DFT results

D022 VAl₃ by DFT (r2SCAN) -> density of states within about 0.2 eV of the Fermi level 0.209 states/eV per atom, mean Fermi velocity 2.053 10⁵ m/s